Simulation summary

At the r2SCAN on r2SCAN+rVV10 geometries level, a surface Ru atom (bonded to 2 H and 9 Ru, and to O of the adsorbate; 0.1 Å above the adsorbate-free surface's top heavy atom; one of 3 alike) beside reacted O3 (split into H2O2 (with H2 from the slab, on Ru) and O (on Ru)) on Ru(0001) surface with a monolayer of hydrogen adsorbed at fcc hollow sites (surface coverage 0.99 nm⁻²) (remark: other products may be lower) shows a ground-state q_Bader(Ru) of 0.34 e, a Ru Bader charge (core-hole state, incl. hole charge) of 0.01 e and a spread of the Ru 3d5/2 initial-state shifts across like atoms (highest minus lowest) of 0.19 eV.